Simulation summary

freestanding (001)-oriented rutile TiO2 (P42/mnm) film 10 cation layers thick, 2×2 cell, with 2 × (O replaced by 2 F) on each face per 84 Å² cell / r2SCAN+rVV10 (remark: not checked against measurements) / surface stress component parallel to the 9.17 Å lattice vector (positive = tensile) -0.55 N/m / surface stress f_⊥ (perpendicular to the 9.17 Å cell edge, positive for tension) -0.55 N/m / absolute value of the shear surface stress τ_xy with x parallel to the 9.17 Å lattice vector 0.04 N/m